| crystal | space group | system | functional | remark | result |
|---|---|---|---|---|---|
| BiAgSr(11-20) surface | No. 166 | 10.0 Å thick film | GGA-PBEsol | - | mean density of states in a window of roughly ±0.2 eV centred on E_F 0.267 states/eV per atom |
| GaAgSc | - | (100) slab, approximately 9 Å in thickness, {11-20}-oriented in the parent hexagonal frame, magnesium in place of the outermost silver | GGA-PBEsol | - | mean density of states in a window of roughly ±0.2 eV centred on E_F 0.904 states/eV per atom |
| ZnCoRuTa(110) surface | No. 216 | 4.2 Å thick film | BLYP | doubtful | mean density of states in a window of roughly ±0.2 eV centred on E_F 0.947 states/eV per atom |
| SnAu | - | (110) film, about 15 Å thick, with In for the outermost Sn | GGA-PBEsol | - | mean density of states in a window of roughly ±0.2 eV centred on E_F 0.412 states/eV per atom |
| Al2Au2Zr | - | (100) slab, ca. 8 Å thick | r2SCAN meta-GGA | - | mean density of states in a window of roughly ±0.2 eV centred on E_F 0.509 states/eV per atom |
| ZrAuGa | - | (11-20) film, about 9 Å thick | HSE06 hybrid DFT | - | mean density of states in a window of roughly ±0.2 eV centred on E_F 0.528 states/eV per atom |
| ScBaAs(101) surface | No. 129 | 15.9 Å thick film | HISS | - | mean density of states in a window of roughly ±0.2 eV centred on E_F 0.677 states/eV per atom |
| Cu2Au8Mn | - | (110) slab, ca. 8 Å thick, in the ordered crystal's own setting | HSE06 hybrid DFT | - | mean density of states in a window of roughly ±0.2 eV centred on E_F 0.263 states/eV per atom; spin polarization P close to the Fermi level -3.10 %; highest spin moment of any atom 4.521 μ_B |
| Pt2Ti(010) surface | No. 71 | 7.5 Å thick film | HSE06 hybrid DFT | - | mean density of states in a window of roughly ±0.2 eV centred on E_F 0.675 states/eV per atom |
| InZr4SiC2(11-20) surface | No. 187 | 5.0 Å thick film | HSE06 hybrid DFT | - | mean density of states in a window of roughly ±0.2 eV centred on E_F 0.502 states/eV per atom |
| CuAgSr | No. 119 | - | HSE06 hybrid DFT | - | mean density of states in a window of roughly ±0.2 eV centred on E_F 0.355 states/eV per atom |
| Hf4VC5 | - | (001) film, about 11 Å thick ({100} on the underlying cubic axes), with Si for the outermost C | HSE06 hybrid DFT | doubtful | mean density of states in a window of roughly ±0.2 eV centred on E_F 0.364 states/eV per atom |
| Ga3RuSr2(10-10) surface | No. 194 | 5.0 Å thick film | HSE06 hybrid DFT | - | mean density of states in a window of roughly ±0.2 eV centred on E_F 0.532 states/eV per atom |
| Pd3PtMg2(010) surface | No. 65 | 12.1 Å thick film | r2SCAN+SOC | doubtful | mean density of states in a window of roughly ±0.2 eV centred on E_F 0.529 states/eV per atom |
| Ag2BaGe2 | - | (100) slab, ca. 9 Å thick, outermost silver exchanged for copper | DFT-LDA | - | mean density of states in a window of roughly ±0.2 eV centred on E_F 0.444 states/eV per atom |
| ScAgAs2 | P4/nmm | (100) surface, 9.6 Å film | DFT-LDA | - | mean density of states in a window of roughly ±0.2 eV centred on E_F 0.342 states/eV per atom |
| Hf5CN4 | C2/m | (110) surface, 6.0 Å film | r2SCAN meta-GGA | - | mean density of states in a window of roughly ±0.2 eV centred on E_F 0.314 states/eV per atom |
| CaSr6Ba2(110) surface | No. 12 | 10.8 Å thick film | optPBE-vdW | - | mean density of states in a window of roughly ±0.2 eV centred on E_F 1.552 states/eV per atom |
| AgNiSc2 | No. 123 | - | BEEF-vdW | - | mean density of states in a window of roughly ±0.2 eV centred on E_F 0.779 states/eV per atom; mean Fermi speed 4.517 10⁵ m/s |
| Al5Rh2Hf(100) surface | No. 139 | 6.1 Å thick film | HSE06 hybrid DFT | - | mean density of states in a window of roughly ±0.2 eV centred on E_F 0.484 states/eV per atom |
| SnGeSi | No. 74 | - | GGA-PBEsol | - | mean density of states in a window of roughly ±0.2 eV centred on E_F 0.074 states/eV per atom |
| MgCuP | P-62m | (10-10) surface, 10.9 Å film | GGA-PBEsol | - | mean density of states in a window of roughly ±0.2 eV centred on E_F 0.114 states/eV per atom |
| Cr5V3(110) surface | No. 123 | 6.1 Å thick film | GGA-PBEsol | - | mean density of states in a window of roughly ±0.2 eV centred on E_F 1.283 states/eV per atom |
| RuCrMo2N4(10-10) surface | No. 164 | 7.3 Å thick film | r2SCAN meta-GGA | - | mean density of states in a window of roughly ±0.2 eV centred on E_F 0.511 states/eV per atom; spin polarization P close to the Fermi level 20.89 %; highest spin moment of any atom 2.352 μ_B |